Simulation summary

Calculations on the aqueous oxidation of the Si-Si bond of Si(OH)3-SiH2SiH3 (a cluster model of silicon) by H2O2 (3 further explicit waters, etchant at 1 mol/L, multistep oxidation) with PBE0-D3(BJ)/SMD//B3LYP-D4 (remark: this method missed its lab check) yield a Gibbs free energy of association of the separated reactants into the reactant complex at 25 °C of 15.0 kJ/mol, a G_rel of the Si–O bond-forming, H-transfer transition state TS1 (25 °C, zero at separated reactants) of 65.7 kJ/mol, a ΔG(separated reactants → intermediate adduct) at 25 °C of 64.4 kJ/mol, a TS2 free energy relative to the sum of the isolated reactants (Si-O forms as Si-Si and O-O break with H transfer, T = 25 °C) of 87.5 kJ/mol and a ΔG of the product complex vs. separated reactants (25 °C) of -505.3 kJ/mol.
With PBE0-D3(BJ)/SMD//B3LYP-D4, we obtain for the wet-etch step in which HF in water breaks the Al-O bond of the Al2O3 cluster model AlCl2(H2O)-OAl(OH)2(H2O) (microsolvated by 3 extra waters, 1 mol/L etchant, metal binds the entering ligand first) (remark: this method missed its lab check; includes the metal's uptake of water; the metal may hold too few waters; forms with a further bridge, which can be much lower, were left out) a Gibbs free energy of association of the separated reactants into the reactant complex at 25 °C of -34.1 kJ/mol, a Gibbs free energy of the first transition state (Al-F bond formation) relative to the separated reactants at 25 °C of 13.7 kJ/mol, a Gibbs free energy change from the separated reactants to the bond-intact intermediate bearing a new non-water ligand on the metal center at 25 °C of -39.7 kJ/mol, a Gibbs free energy of TS2 (Al–O bond cleavage) relative to the separated reactants at 25 °C of -4.3 kJ/mol and a ΔG of the product complex vs. separated reactants (25 °C) of -28.6 kJ/mol.
Calculations on Si–H bond oxidation in SiH2(OH)-H by aqueous H2O2 (extra explicit H2O: 3, etchant: 1 mol/L, reaction type: multistep oxidation) with ωB97M-V/C-PCM//B3LYP-D4 (remark: this method missed its lab check) yield a Gibbs free energy of association of the separated reactants into the reactant complex at 25 °C of 22.7 kJ/mol, a ΔG(separated reactants → intermediate adduct) at 25 °C of 82.3 kJ/mol, a Gibbs energy at 25 °C of the second activated complex (formation of H–O, scission of Si–H and O–O, transfer of hydrogen) taking the separated reactants as zero of 113.2 kJ/mol and a ΔG of the product complex vs. separated reactants (25 °C) of -429.8 kJ/mol.
With DLPNO-CCSD(T)/CBS//B3LYP-D4 plus ωB97M-V/SMD solvation, we obtain for the aqueous oxidation of the Si-H bond of SiH2(SiH3)-H (a cluster model of silicon) by H2SO5 (3 further explicit waters, etchant at 1 mol/L, its parts already together, one-step oxidation) (remark: this method missed its lab check) a Gibbs free energy of association of the separated reactants into the reactant complex at 25 °C of 33.3 kJ/mol, a Gibbs free energy of activation from the separated reactants, Si–O and H–O forming, Si–H and O–O breaking, H transferred, T = 25 °C of 114.5 kJ/mol and a ΔG of the product complex vs. separated reactants (25 °C) of -410.9 kJ/mol.
Calculations on Si-C scission of SiF3-CH2Cl by OH⁻ in water, modelling a low-k film before or after plasma exposure (explicit solvation by 3 further H2O, 1 mol dm⁻³ etchant, by an associative mechanism) with ωB97M-V/C-PCM//B3LYP-D4 (remark: this method missed its lab check) yield a Gibbs free energy of association of the separated reactants into the reactant complex at 25 °C of 39.5 kJ/mol, a G_rel of the 1st intermediate (adduct, T = 25 °C, referenced to separated reactants) of -75.2 kJ/mol, a ΔG of TS2 vs. separated reactants (Si–O formation, 25 °C) of -50.3 kJ/mol, a G_rel of intermediate 2 (adduct, 25 °C, reference: reactants at infinite separation) of -54.5 kJ/mol, a TS3 Gibbs energy relative to the separated reactants at 25 °C (Si-C breaks, H transfers) of 44.4 kJ/mol and a ΔG of the product complex vs. separated reactants (25 °C) of -181.6 kJ/mol.
With r2SCAN-D4/SMD//B3LYP-D4, we obtain for the hydrolytic cleavage of the Si-C bond in aqueous Si(CH3)(OH)2-CH3 (a cluster representing a low-k OSG dielectric) (dissociative (D) path, 3 added explicit waters, pure H2O) (remark: this method missed its lab check) a Gibbs free energy of association of the separated reactants into the reactant complex at 25 °C of 6.5 kJ/mol, a Gibbs energy of the first transition state relative to the separated reactants (Si-C breaks and 3 H transfers, 25 °C) of 175.2 kJ/mol, a ΔG(intermediate) vs. separated reactants (bond broken, site left vacant, 25 °C) of 100.2 kJ/mol and a ΔG of the product complex vs. separated reactants (25 °C) of -87.7 kJ/mol.
With ωB97M-V/SMD//B3LYP-D4, we obtain for the aqueous cleavage of the Si-O bond of Si(OH)3-OB(OH)3⁻ (a cluster model of borosilicate glass) by two HF (associative route in 1 M pre-associated etchant with 3 extra explicit solvent waters) (remark: this method missed its lab check) a Gibbs free energy of association of the separated reactants into the reactant complex at 25 °C of -17.3 kJ/mol, a Gibbs free energy of the first transition state (Si-F bond formation) relative to the separated reactants at 25 °C of 26.6 kJ/mol, a G_rel of the 1st intermediate (adduct, T = 25 °C, referenced to separated reactants) of 19.8 kJ/mol, a relative Gibbs energy of TS2 (hydrogen transfer, 25 °C, separated reactants as zero) of 39.2 kJ/mol, a G_rel of intermediate 2 (adduct, 25 °C, reference: reactants at infinite separation) of -3.2 kJ/mol and a free energy at 25 °C of the third activated complex (cleavage of the Si-O bond) with the separated reactants taken as zero of 7.8 kJ/mol.
Calculations on the Hf–N hydrolysis step in wet etching of surface-oxidized hafnium nitride by pure water (Hf(OH)3-NH2 cluster) (microsolvated by 3 additional waters, hydrolysis in pure water) with r2SCAN-D4/SMD//B3LYP-D4 (remark: this method missed its lab check; includes the metal's uptake of water; the metal may hold too few waters) yield a Gibbs free energy of association of the separated reactants into the reactant complex at 25 °C of -122.5 kJ/mol, a free energy change from the separate reactants to the Hf-N bond-breaking transition state at 25 °C of -75.8 kJ/mol and a ΔG of the product complex vs. separated reactants (25 °C) of -112.7 kJ/mol.
Calculations on the aqueous cleavage of the Si-H bond of SiH(OH)2-H by F⁻ (3 further explicit waters, etchant at 1 mol/L, associative path) with PBE0-D3(BJ)/SMD//B3LYP-D4 (remark: this method missed its lab check) yield a Gibbs free energy of association of the separated reactants into the reactant complex at 25 °C of 12.2 kJ/mol, a Gibbs free energy of the first transition state (Si-F bond formation) relative to the separated reactants at 25 °C of 46.3 kJ/mol, a G_rel of the 1st intermediate (adduct, T = 25 °C, referenced to separated reactants) of 31.2 kJ/mol, a Gibbs free energy of TS2 (Si–H bond cleavage) relative to the separated reactants at 25 °C of 68.8 kJ/mol, a second-intermediate free energy referenced to the free reactants (bond broken, entering group bonded to the centre, 25 °C) of 42.4 kJ/mol and a ΔG of the product complex vs. separated reactants (25 °C) of -57.4 kJ/mol.
Calculations on the aqueous cleavage of the Si-Si bond of SiHF-Si on an edge of a ten-atom cage cut from silicon and capped with H, as on a (100) face (a cluster model of silicon) by acid hydrolysis with H3O⁺ (explicit solvation by 3 further H2O, 1 mol dm⁻³ etchant, by an associative mechanism) with ωB97M-V/SMD//B3LYP-D4 (remark: this method missed its lab check; probably too high, as the hydronium must stay beside the bond) yield a Gibbs free energy of association of the separated reactants into the reactant complex at 25 °C of 36.4 kJ/mol, a Gibbs energy change at 25 °C on going from the separated reactants to transition state 1 (Si-O formation accompanied by 2 H transfers) of 129.7 kJ/mol, a ΔG(separated reactants → intermediate adduct) at 25 °C of 122.4 kJ/mol, a Gibbs energy at 25 °C of the second activated complex (Si–Si bond scission and 2 hydrogen transfers) taking the separated reactants as zero of 147.3 kJ/mol and a ΔG of the product complex vs. separated reactants (25 °C) of -33.0 kJ/mol.
With r2SCAN-D4/SMD//B3LYP-D4, we obtain for the aqueous oxidation of the Si-Ge bond of SiH2-Ge on an edge of a ten-atom cage cut from silicon and capped with H, as on a (100) face, with Si elsewhere (a cluster model of SiGe) by H2O2 (extra explicit H2O: 3, etchant: 1 mol/L, reaction type: multistep oxidation) (remark: this method missed its lab check) a Gibbs free energy of association of the separated reactants into the reactant complex at 25 °C of 27.5 kJ/mol, a ΔG(separated reactants → intermediate adduct) at 25 °C of 83.8 kJ/mol, a TS2 Gibbs energy relative to the reactant asymptote, Ge-O forming, Si-Ge breaking, O-O breaking, 2 H transfers, 25 °C of 84.0 kJ/mol and a ΔG of the product complex vs. separated reactants (25 °C) of -368.6 kJ/mol.
Calculations on the Si-H bond cleavage of cluster SiH(GeH3)2-H (SiGe model) by F⁻(aq) with NH4⁺(aq) (associative route in 1 M pre-associated etchant with 3 extra explicit solvent waters) with ωB97M-V/C-PCM//B3LYP-D4 (remark: this method missed its lab check) yield a Gibbs free energy of association of the separated reactants into the reactant complex at 25 °C of 44.5 kJ/mol, a Gibbs free energy of the first transition state (Si-F bond formation) relative to the separated reactants at 25 °C of 67.2 kJ/mol, a ΔG(separated reactants → intermediate adduct) at 25 °C of 48.3 kJ/mol, a Gibbs energy change from the separated reactants to transition state 2 (Si–H bond scission accompanied by hydrogen transfer) at 25 °C of 99.3 kJ/mol and a ΔG of the product complex vs. separated reactants (25 °C) of -13.1 kJ/mol.
With ωB97M-V/C-PCM//B3LYP-D4, we obtain for the aqueous cleavage of the Ge-Si bond of GeH2-Si on an edge of a ten-atom cage cut from silicon and capped with H, as on a (100) face, with Si elsewhere (a cluster model of SiGe) by F⁻ (microsolvated by 3 additional H2O, c(etchant) = 1 mol/L, direct path without an adduct) (remark: this method missed its lab check) a Gibbs free energy of association of the separated reactants into the reactant complex at 25 °C of 43.9 kJ/mol, a Gibbs energy of the first transition state relative to the separated reactants (Ge-F forms, Ge-O forms and Ge-Si breaks, 25 °C) of 145.7 kJ/mol, a Gibbs free energy of the intermediate (bond cleaved, new group on the central atom) relative to the separated reactants at 25 °C of 143.2 kJ/mol, a G_rel of transition state 2 (H transfer and Ge–F bond rupture, 25 °C, zero at the isolated reactants) of 157.0 kJ/mol and a ΔG of the product complex vs. separated reactants (25 °C) of 76.2 kJ/mol.
With ωB97M-V/C-PCM//B3LYP-D4, we obtain for the wet-etch step in which H3PO4 in water breaks the Si-O bond of the SiGe cluster model SiH(GeH3)2-OH (microsolvated by 3 additional H2O, c(etchant) = 1 mol/L, direct path without an adduct) (remark: this method missed its lab check) a Gibbs free energy of association of the separated reactants into the reactant complex at 25 °C of 19.9 kJ/mol, a G_rel(TS) referenced to separated reactants, Si-O bond making, Si-O bond breaking plus H transfer, 25 °C of 57.5 kJ/mol and a ΔG of the product complex vs. separated reactants (25 °C) of 12.0 kJ/mol.
Calculations on Si-Si bond cleavage in SiH2(SiH3)-SiH3 (a cluster model of silicon) by HF2⁻ in aqueous solution (no extra explicit H2O, [etchant] = 1 M, associative mechanism) with r2SCAN-D4/SMD//B3LYP-D4 (remark: this method missed its lab check; with so few waters the separated reactants lie too high, so the etchant seems too reactive) yield a Gibbs free energy of association of the separated reactants into the reactant complex at 25 °C of 23.1 kJ/mol, a Gibbs free energy of the first transition state (Si-F bond formation) relative to the separated reactants at 25 °C of 74.4 kJ/mol, a G_rel of the 1st intermediate (adduct, T = 25 °C, referenced to separated reactants) of 45.4 kJ/mol, a second-intermediate free energy referenced to the free reactants (bond broken, entering group bonded to the centre, 25 °C) of 76.0 kJ/mol and a ΔG of the product complex vs. separated reactants (25 °C) of -66.1 kJ/mol.
Calculations on the aqueous cleavage of the Si-Ge bond of SiH-Ge at a corner of a ten-atom cage cut from silicon and capped with H, as on a (111) face, with Si elsewhere (a cluster model of SiGe) by HF (explicit solvation by 3 further H2O, 1 mol dm⁻³ etchant, by an associative mechanism) with LC-ωPBE-D3(BJ)/SMD//B3LYP-D4 (remark: this method missed its lab check) yield a Gibbs free energy of association of the separated reactants into the reactant complex at 25 °C of 26.1 kJ/mol, a G_rel of the Si–F bond-forming, H-transfer transition state TS1 (25 °C, zero at separated reactants) of 97.6 kJ/mol, a G_rel of the 1st intermediate (adduct, T = 25 °C, referenced to separated reactants) of 90.9 kJ/mol, a second-intermediate free energy referenced to the free reactants (bond broken, entering group bonded to the centre, 25 °C) of 106.9 kJ/mol, a free energy of the H-transfer transition state TS3 relative to the isolated reactants at 25 °C of 104.5 kJ/mol and a ΔG of the product complex vs. separated reactants (25 °C) of 3.6 kJ/mol.
Calculations on the aqueous cleavage of the Ga-O bond of Ga(OH)2(H2O)-OIn(OH)2(H2O) (a cluster model of an oxide of In, Ga, Zn or Sn, such as IGZO or ITO) by oxalic acid (microsolvated by 3 extra waters, 1 mol/L etchant, metal binds the entering ligand first) with LC-ωPBE-D3(BJ)/SMD//B3LYP-D4 (remark: this method missed its lab check; includes the metal's uptake of water; the metal may hold too few waters; forms with a further bridge, which can be much lower, were left out) yield a Gibbs free energy of association of the separated reactants into the reactant complex at 25 °C of -40.6 kJ/mol, a Gibbs free energy of the first transition state (Ga-O bond formation) relative to the separated reactants at 25 °C of -32.5 kJ/mol, a Gibbs free energy change from the separated reactants to the bond-intact intermediate bearing a new non-water ligand on the metal center at 25 °C of -62.2 kJ/mol, a Gibbs free energy of TS2 (Ga–O bond cleavage) relative to the separated reactants at 25 °C of -11.0 kJ/mol and a ΔG of the product complex vs. separated reactants (25 °C) of -40.2 kJ/mol.
With r2SCAN-D4/SMD//B3LYP-D4, we obtain for the two-HF pathway for Si–O cleavage in the Si(OH)F2-OSi(OH)3 model of SiO2 in aqueous solution (associative route in 1 M pre-associated etchant with 3 extra explicit solvent waters) (remark: this method missed its lab check) a Gibbs free energy of association of the separated reactants into the reactant complex at 25 °C of 1.1 kJ/mol, a Gibbs free energy of the first transition state (Si-F bond formation) relative to the separated reactants at 25 °C of 26.0 kJ/mol, a G_rel of the 1st intermediate (adduct, T = 25 °C, referenced to separated reactants) of -1.4 kJ/mol, a ΔG(TS2, 3 H transfers) vs. separated reactants at 25 °C of 6.6 kJ/mol, a G_rel of intermediate 2 (adduct, 25 °C, reference: reactants at infinite separation) of 5.3 kJ/mol and a TS3 free energy relative to the reactants at infinite separation (Si-F bond-forming step with H transfer, T = 25 °C) of 19.6 kJ/mol.
With LC-ωPBE-D3(BJ)/SMD//B3LYP-D4, we obtain for Si–O bond scission in Si(OSiH3)(CH3)2–OSiH3 (low-k SiCOH cluster model) by H3PO4 together with H3O⁺ in water (associative route in 1 M pre-associated etchant with 3 extra explicit solvent waters) (remark: this method missed its lab check) a Gibbs free energy of association of the separated reactants into the reactant complex at 25 °C of 24.1 kJ/mol, a G_rel of the Si–O bond-forming, H-transfer transition state TS1 (25 °C, zero at separated reactants) of 79.5 kJ/mol, a ΔG(separated reactants → intermediate adduct) at 25 °C of 69.0 kJ/mol, a G_rel of transition state 2 (H transfer and Si–O bond rupture, 25 °C, zero at the isolated reactants) of 70.8 kJ/mol and a ΔG of the product complex vs. separated reactants (25 °C) of 27.3 kJ/mol.
Calculations on Si-O bond breaking by H2O in the water-solvated Si(OH)2F-OSi(OH)3 cluster model of SiO2 (in neat water with 4 additional explicit waters, associative route) with LC-ωPBE-D3(BJ)/SMD//B3LYP-D4 (remark: this method missed its lab check) yield a Gibbs free energy of association of the separated reactants into the reactant complex at 25 °C of 7.4 kJ/mol, a Gibbs free energy of the first transition state (Si-O bond formation) relative to the separated reactants at 25 °C of 41.3 kJ/mol, a G_rel of the 1st intermediate (adduct, T = 25 °C, referenced to separated reactants) of 34.2 kJ/mol, a relative Gibbs energy of TS2 (hydrogen transfer, 25 °C, separated reactants as zero) of 42.9 kJ/mol, a G_rel of intermediate 2 (adduct, 25 °C, reference: reactants at infinite separation) of 43.0 kJ/mol and a free energy of the H-transfer transition state TS3 relative to the isolated reactants at 25 °C of 49.5 kJ/mol.
With LC-ωPBE-D3(BJ)/SMD//B3LYP-D4, we obtain for the wet-etch step in which HF in water breaks the Ge-O bond of the GeO2 cluster model Ge(OH)3-OGe(OH)3 (+1 explicit H2O, [etchant] = 1 M, associative route) (remark: this method missed its lab check) a Gibbs free energy of association of the separated reactants into the reactant complex at 25 °C of 18.1 kJ/mol, a G_rel of the Ge–F bond-forming, H-transfer transition state TS1 (25 °C, zero at separated reactants) of 40.2 kJ/mol, a G_rel of the 1st intermediate (adduct, T = 25 °C, referenced to separated reactants) of 28.5 kJ/mol, a G_rel of intermediate 2 (adduct, 25 °C, reference: reactants at infinite separation) of 12.0 kJ/mol, a free energy at 25 °C of the third activated complex (2 hydrogen transfers) with the separated reactants taken as zero of 37.6 kJ/mol and an Int3 adduct free energy vs. free reactants (25 °C) of 17.2 kJ/mol.
Calculations on In–P bond cleavage in In(OH)2(H2O)-PH2 (a cluster model of InP) by OH⁻ in aqueous solution (1 M etchant, no further explicit water, hydrolysis) with ωB97M-V/C-PCM//B3LYP-D4 (remark: this method missed its lab check; includes the metal's uptake of water; the metal may hold too few waters; with so few waters the separated reactants lie too high, so the etchant seems too reactive) yield a Gibbs free energy of association of the separated reactants into the reactant complex at 25 °C of -115.5 kJ/mol, a relative Gibbs free energy of TS1 (In-O bond making, In-P bond breaking, 25 °C, separated reactants = 0) of -4.9 kJ/mol, an intermediate Gibbs energy measured from the separated reactants, with the bond broken and no new group other than water on the metal, 25 °C of -9.3 kJ/mol and a ΔG of the product complex vs. separated reactants (25 °C) of -79.2 kJ/mol.
With LC-ωPBE-D3(BJ)/SMD//B3LYP-D4, we obtain for the splitting of the Si–N linkage of Si(NHSiH3)2(NH2)-NH2 (a molecular model of silicon nitride) by a pair of HF molecules in aqueous media (associative route in 1 M pre-associated etchant with 3 extra explicit solvent waters) (remark: this method missed its lab check) a Gibbs free energy of association of the separated reactants into the reactant complex at 25 °C of -15.7 kJ/mol, a G_rel of the Si–F bond-forming, H-transfer transition state TS1 (25 °C, zero at separated reactants) of 5.8 kJ/mol, a G_rel of the 1st intermediate (adduct, T = 25 °C, referenced to separated reactants) of -42.3 kJ/mol, a ΔG(TS2, 2 H transfers) vs. separated reactants at 25 °C of -46.4 kJ/mol, a G_rel of intermediate 2 (adduct, 25 °C, reference: reactants at infinite separation) of -75.4 kJ/mol and a free energy at 25 °C of the third activated complex (cleavage of the Si-N bond) with the separated reactants taken as zero of -35.7 kJ/mol.
Calculations on the aqueous cleavage of the Si-Si bond of Si(SiH3)(OH)2-SiH3 (a cluster model of silicon) by water (helped by HF) (3 further explicit waters, etchant at 1 mol/L, direct path with no adduct) with ωB97M-V/C-PCM//B3LYP-D4 (remark: this method missed its lab check) yield a Gibbs free energy of association of the separated reactants into the reactant complex at 25 °C of 22.1 kJ/mol.